Simulation summary

LAK on r²SCAN geometries gives an O atom (bonded to 3 Ga; 3.08 Å from the defect) at interstitial H (charge -1; as a hydroxyl; nearest metals Ga at 2.4 Å, Ga at 2.4 Å, Ga at 2.5 Å, Ga at 2.8 Å and Ga at 3.2 Å) in a-Ga2O3 (remark: such values missed their lab check; a learned potential made the glass; metals trap two of the electrons, and in HSE06 such forms are almost never as stable as charge +1; includes a lasting rearrangement of the glass) an electric quadrupole coupling constant C_Q of the O-17 nucleus of 4.56 MHz.
HSE06 on r²SCAN geometries gives an O atom (bonded to 2 In and 1 Ga; 3.57 Å from the defect) at an O vacancy (charge 0; the missing O was bonded to 3 In; nearest metals In at 1.8 Å, In at 1.9 Å, In at 2.3 Å, Ga at 3.2 Å and Zn at 3.6 Å) in reduced-density amorphous InGaZnO4 (ρ = 4.75 g cm⁻³) (remark: such values missed their lab check; a learned potential made the glass) an electric quadrupole coupling constant C_Q of the O-17 nucleus of 5.44 MHz.
r²SCAN predicts that an O atom (bonded to 2 Ga and 1 Zn; 3.52 Å from the defect) at an O vacancy holding one H (charge +1; as H on metal; the missing O was bonded to 2 Ga and 1 Zn; nearest metals Zn at 1.9 Å, Ga at 2.1 Å, Ga at 2.2 Å, Ga at 3.2 Å and Zn at 3.2 Å) in amorphous Ga-Zn oxide (Ga:Zn = 1:1) (remark: such values missed their lab check; a learned potential made the glass) has an electric quadrupole coupling constant C_Q of the O-17 nucleus of 5.08 MHz and an EFG tensor asymmetry of 0.66.
LAK on r²SCAN geometries gives an O atom (bonded to 2 In, 1 Ga and 1 Zn; 3.96 Å from the defect) at interstitial H (charge -1; as H on metal; nearest metals In at 1.8 Å, In at 2.1 Å, Ga at 2.9 Å, In at 3.6 Å and In at 3.7 Å) in amorphous mixed oxide of indium, gallium and zinc in the atomic proportions 10:1:1 (remark: such values missed their lab check; a learned potential made the glass; usually not the lowest form at this charge) an electric quadrupole coupling constant C_Q of the O-17 nucleus of 1.75 MHz.